First-principles data

bare (10-10) surface of GaN, ordered monolayer of the thiol C12H26S (R-SH → RS* + H*, R = dodecyl, H* on a surface anion), grafting density 4.06 molecules/nm², 2 per simulation cell / r2SCAN+rVV10 on rev-vdW-DF2 geometries (remark: this kind of calculation missed its lab check; such changes were mostly too negative) / coating-induced vacuum level shift without band bending: -0.81 eV